orthorhombic Ti2TaNb2B6 (space group Cmmm, No. 65) by r²SCAN -> average interband ε₂ between 800 and 2500 nm 38
triclinic NiAlW2O8 (space group P1, No. 1) by r2SCAN+U -> conduction-band effective mass 10.00 m₀
monoclinic Pd3Te2Se2 (space group C2/m, No. 12) by r²SCAN -> mean Bader basin volume V_Bader of Pd 17.9 Å3, mean Bader basin volume V_Bader of Te 28.7 Å3, mean Bader basin volume V_Bader of Se 25.7 Å3
cubic EuBe13 (space group Fm-3c, No. 226) by r²SCAN -> optical reflectivity R at 450 nm 44 %, optical reflectivity R at 550 nm 52 %, optical reflectivity R at 633 nm 52 %, optical reflectivity R at 650 nm 53 %